Compound  Space group  System  Theory  Remark  Result
GaAs (gallium arsenide)  F$\bar{4}$3m, No. 216  S dopant on the As sublattice at the Ga-core Lomer dislocation (pure edge), Burgers vector 1/2⟨110⟩, line along ⟨110⟩, glide plane (001), core structure: 5/7 ring, one defect per 16.0 Å of line  HSE06 on r²SCAN geometries  the same calculation in r2SCAN missed its lab check in Si; includes the potential of a charged line, which depends on the cell; the crystal between the cell's cores is strongly sheared  defect–dislocation interaction energy at defect charge q = +1, with attraction counted as positive 1.10 eV
free-standing HfO$_2$ slab (parent phase: non-polar orthorhombic Pbcn, orientation: (100), cation layers: 6)  -  hkl for a 4.9 × 5.7 × 5.2 Å cell, adsorbate-free, in-plane cell optimized, areas quoted as cleaved  r²SCAN+rVV10  not checked against measurements  cation layer 1–2 spacing (surface layer = 1, avg. of both sides) 2.385 Å; cation layer 2–3 spacing (surface layer = 1, avg. of both sides) 2.392 Å; cation layer 3–4 spacing (surface layer = 1, avg. of both sides) 2.392 Å
hexagonal La2O3  P-3m1  Fe on La's site, in its lowest form at each charge  HSE06  not checked against measurements  ΔV$_{rel}$ (q = +1, E$_F$ = E$_V$) -1.5 Å³; relaxation volume for q = +1, E$_F$ at the CBM -0.7 Å³
bare Cu(111)  -  reaction RuCpEt(CO)2 → Ru(C5H5)(CO)2* + Et* (RuCpEt(CO)2 = dicarbonyl(cyclopentadienyl)(ethyl)ruthenium), 0.88 nm² cell, gas at 10 Pa  transition-state theory on optB88-vdW//r²SCAN+rVV10  r2SCAN+rVV10 missed its lab check on sticking probabilities; a lower path may exist; the saddle may be that of another motion; with estimated vibrations  Arrhenius activation energy of the reaction from the adsorbed state at 250 °C 0.96 eV; log k (base 10, k in s⁻¹) for the surface reaction from the adsorbed state at 250 °C 2.3; decadic logarithm of the reverse reaction rate constant, k in s⁻¹, at 250 °C -0.7; log10 of the reaction probability at 250 °C -7.9
W_6 cluster on monolayer WSe$_2$  -  lowest-energy structure found, unreacted with the surface  HSE06+D3(BJ)//r²SCAN+rVV10  the same calculation in r2SCAN+rVV10 missed its lab check  E$_b$/n relative to isolated gas-phase atoms (positive = bound) 4.78 eV
the gas-phase dissociation NbO(OH)2 → Nb(OH)2 + O  -  -  B2GP-PLYP-D3(BJ)//ωB97X-D3(BJ)  not checked against measurements  BDE(0 K) 7.41 eV
freestanding (100)-oriented film of TiO$_2$ in the α-PbO$_2$ structure (Pbcn, 10 cation layers thick)  -  pristine surface, indexed using lattice parameters 4.5, 5.5 and 4.9 Å  one-shot HSE06 on r²SCAN+rVV10 orbitals and geometries  not checked against measurements; one-shot gaps come out too wide in this compound; the k-mesh can miss a band edge  χ (bulk CBM, two-surface average) 4.23 eV
unpassivated Ru(0001) surface  -  reaction OMe* + H* → MeOH (ligand's removal by adsorbed hydrogen; following MeOH → OMe* + H*), 1.01 nm² supercell  rev-vdW-DF2//r²SCAN+rVV10  not checked against measurements  reaction energy to the separated products 1.42 eV; reaction energy, final state = products on the surface before desorption 0.67 eV; product desorption energy 0.74 eV
the gas-phase reaction AlMe2(NEt2) → AlMe(NEt2) + Me  -  -  a collision-limit estimate on ωB97M-V//PBE0-D3(BJ)  not checked against measurements  log10 k$_∞$ (s⁻¹), upper bound, 200 °C -21.6; log10 k$_∞$ (s⁻¹), upper bound, 300 °C -14.6; log10 k$_∞$ (s⁻¹), upper bound, 400 °C -9.7
gas-phase dissociative ionization e⁻ + Si(iPr)Cl2 → SiCl2 + iPr⁺ + 2 e⁻  -  -  B2GP-PLYP-D3(BJ)//ωB97X-D3(BJ)  not checked against measurements  thermochemical onset at 0 K 9.12 eV
diamond cubic silicon  Fd$\bar{3}$m, No. 227  N interstitial defect neighboring Sn on a lattice site, charge 0, spin 1/2, about Cs symmetry, nucleus: Si with 1 N at 1.76 Å and 3 Si at 2.33 to 2.44 Å, 3.05 Å from the atom with the most spin  PBEsol on HSE06 geometries  sensitive to the k-mesh; the isotropic part lacks core polarization  isotropic hyperfine constant a(²⁹Si) -47.8 MHz; ²⁹Si anisotropic hyperfine parameter b (with A∥ = a + 2b) -0.52 MHz
gaseous SbS2⁺  -  rearranged, cation of: antimony disulfide  ωB97M-V//ωB97X-D3(BJ)  -  ground-state spin multiplicity (2S + 1) 1
amorphous indium gallium zinc oxide with an atomic ratio of In:Ga:Zn = 2:1:3  -  O atom (bonded to 2 In and 1 Zn; to 3 In and 1 Zn without the defect; 2.85 Å from the defect) at an O vacancy holding one H (charge +1; as H on metal; the missing O was bonded to 2 In and 2 Zn; nearest metals In at 1.9 Å, Zn at 1.9 Å, In at 2.4 Å, Zn at 2.4 Å and Zn at 3.7 Å)  r2SCAN  not checked against measurements; a learned potential made the glass; without the cell's charged background, about 0.2 eV higher per unit of positive charge; with the core hole its sign may differ  initial-state ΔBE(O 1s) vs. the O mean in the defect-free film -0.26 eV; defect-induced initial-state shift in the O 1s binding energy of the same atom -0.09 eV
reaction Al(N(CH3)2)2(dmap)* → Al(N(CH3)2)2* + dmap* on Al/Ni-terminated NiAl(110)  -  dmap: 1-dimethylamino-2-propoxide  r²SCAN+rVV10//rev-vdW-DF2  the same calculation in rev-vdW-DF2 missed its lab check  energy barrier for the surface reaction from the adsorbed initial state 1.13 eV; E$_{TS}$ relative to the gas-phase reactant -1.55 eV
AlCl3 on an initially clean (110) surface of GaSb  -  0.63 intact molecules per nm²  HSE06-D3//r²SCAN+rVV10  the same calculation in r2SCAN+rVV10 missed its lab check  adsorption energy relative to ½ Al$_2$Cl$_6$ -1.39 eV
gaseous Mg(OMe)2⁻  -  doublet, anion of: dimethoxomagnesium  ωB97X-D3(BJ)  -  shortest center-to-ligand Mg-O distance 1.870 Å; max. central atom-ligand distance d(Mg-O) 1.877 Å; O-Mg-O bond angle 119 °
gaseous PGMEA  -  name: 1-methoxy-2-propyl acetate  PBE0-D3(BJ)//ωB97X-D3(BJ)  not checked against measurements; not a one-electron transition, so may not be a spectrum's first strong band; the ion is at best metastable  VDE of the anion (dissociated into weakly bound fragments) 3.60 eV
cyclo[CCCHCHCHCH]_ads → cyclo[CCCCHCHCH]_ads + H_ads at the molybdenum (321) surface  -  -  RPBE//rev-vdW-DF2  -  energy barrier for the surface reaction from the adsorbed initial state 0.98 eV
1T-hafnium disulfide  P$\bar{3}$m1, No. 164  Zr substituting for Hf  DD-RSH-CAM  -  only stable charge state 0.00 e
the second transition state in the aqueous cleavage of the Si-N bond of Si(NHSiH3)3-NH2 (a cluster model of silicon nitride) by HF2⁻  -  3 further explicit waters, etchant at 1 mol/L, associative path; at this point: Si-N breaks  B3LYP-D4/C-PCM  -  r(Si–N_leaving) 2.692 Å; imag. freq. (abs. value) 108 cm-1
amorphous SiO$_2$ with 4.1 OH/nm²  -  reaction O-H* + MoCl5 → O-MoCl4* + HCl at a full inhibitor layer of trimethoxy(phenyl)silane (bound by SiPh(OMe)3 + H* → SiC8H11O2* + CH4O; 2.1 per nm²), surface cell area 1.45 nm²  r²SCAN+rVV10  not checked against measurements; one patch of a glass that a learned potential made; the slab has a lower form  ΔE$_{rxn}$ (separated reactants → separated products) 0.39 eV
dissociation of adsorbed NH$_2$ into NH* and H* on Si-terminated TaSi$_2$(10$\bar{1}$2)  -  -  rev-vdW-DF2  not checked against measurements; the surface itself rearranges  reaction energy with each species adsorbed separately -0.26 eV
gas-phase dissociation Ir(hfac)(C2H4) → Ir(C2H4) + hfac  -  hfac: hexafluoroacetylacetonato  ωB97M-V//ωB97X-D3(BJ)  not checked against measurements  BDE(0 K) 3.91 eV
aqueous conversion of [Sn(OH)$_4$(H$_2$O)$_2$] and C$_2$H$_5$NO$_2$ into [Sn(C$_2$H$_4$NO$_2$)(OH)$_3$(H$_2$O)] with elimination of 2 H$_2$O  -  ligand, in any protonation state: glycinate  LC-ωPBE-D3(BJ)/SMD//B3LYP-D4 with no outer waters  not checked against measurements, and ωB97M-V/SMD's mean absolute error on binding constants is 8.1 log units  log K$_{eq}$ at 25 °C 9.6
unsupported (001) nanosheet comprising 6 cationic layers of orthorhombic Pca21-Hf$_{0.5}$Zr$_{0.5}$O$_2$  -  alternating hafnium and zirconium planes, polar c axis, 4 H$_2$O taken up for every 26 Å² of each face, faces designated by the polarization as cut  r²SCAN+rVV10  not checked against measurements; the film left that phase as it relaxed, and what it became depends on the search  average Bader charge on the cations of cation plane 1, counting from the surface with positive polarization charge 2.69 e; average Bader charge on the cations of cation plane 2, counting from the surface with positive polarization charge 2.67 e; average Bader charge on the cations of cation plane 3, counting from the surface with positive polarization charge 2.66 e; average Bader charge on the cations of cation plane 4, counting from the surface with positive polarization charge 2.66 e; average Bader charge on the cations of cation plane 5, counting from the surface with positive polarization charge 2.67 e; average Bader charge on the cations of cation plane 6, counting from the surface with positive polarization charge 2.69 e
cubic BAs  F-43m  Sb on B's site, charge +2  PBEsol (partly with r²SCAN force constants) + T-matrix  not checked against measurements; from a small supercell, whose images affect the defect strongly  resonant frequency of phonon–defect scattering 2.8 THz
monoclinic (P21/c) ZrO2 with Tb on 6.25% of the cation sites and compensating vacancies on 1.56% of the O sites  -  stress-free, one quasi-random Zr30Tb2O63 cell  PBEsol  -  mean static k value at fixed strain 20.3; smallest principal component of the clamped static dielectric tensor 17.1; ε$_2$^S (static, ε$_1$^S ≤ ε$_2$^S ≤ ε$_3$^S, principal values) 20.9; largest principal static dielectric constant at fixed strain 22.8
OH-terminated amorphous InGaZnO$_4$ (restructured, HF uptake of 6.9 molecules nm⁻²)  -  removal of one surface atom as GaF3(g), 1.16 nm² supercell  r²SCAN+rVV10  not checked against measurements; a rebuilt layer, which a real surface needn't reach; an upper bound; one patch of a glass that a learned potential made  energy cost of removal at the easiest site found, with any ligands abstracted from the surface 4.04 eV
amorphous indium gallium zinc oxide with an atomic ratio of In:Ga:Zn = 1:1:2  -  Ga atom (neighbours O at 1.83, 1.84, 1.87 and 1.95 Å; nearest metal Zn at 2.81 Å; 4.54 Å from the defect) at an O vacancy (charge +1; the missing O was bonded to 1 In, 1 Ga and 2 Zn; nearest metals Ga at 1.9 Å, Zn at 1.9 Å, In at 2.1 Å, Zn at 2.4 Å and In at 3.3 Å)  LAK on r²SCAN geometries  a learned potential made the glass; it may ionize in a larger cell; this form is never the stable one in HSE06  s-channel spin population in the atom's projector augmented-wave sphere 0.005 electrons; p-orbital spin population in the atom's PAW sphere 0.004 electrons; d-orbital spin population in the atom's PAW sphere 0.000 electrons
bare RuAl (110) substrate  -  surface Ru atom (bonded to 6 Al and 4 Ru, and to Si and I of the adsorbate; 0.2 Å above the adsorbate-free surface's top heavy atom) beside reacted SiH2I2 (split into SiH (on Ru), H (on Ru), I (on Ru) and I (on Al and Ru)), coverage 1.00 × 10¹⁴ cm⁻²  RPBE ΔSCF on r²SCAN+rVV10 geometries  its lab check passed, but had no case like this; its calibration, in a metal, may not carry over; other products may be lower  binding energy of the Ru 3d5/2 photoemission line (zero at the Fermi level, calibrated using one measured line) 279.11 eV
RuCp adsorbed on Ru/Si-terminated CsCl-type RuSi(110)  -  -  optB88-vdW//rev-vdW-DF2  the same calculation in rev-vdW-DF2 missed its lab check  formation energy relative to Ru(s), CH$_4$(g) and H$_2$(g) 5.32 eV
Σ35 (513)[11-2] symmetric tilt grain boundary in L12 Al3Sc  -  -  r²SCAN + Landauer transport  this method missed its lab check on pure metals' clean boundaries  area-normalized resistance 1.99 fΩ m²; mean probability of electron backscattering at the interface 53.2 %; Landauer conductance per unit cross-sectional area 0.2674 ×10¹⁵ S/m²